First-principles data

ordered W0.25Mo0.75Te2 (space group #25) (under biaxial strain of -0.8% in the (010) plane) was studied in LDA (remark: doubtful), where its harmonic mean of the directional hole effective masses equals 0.666 mₑ.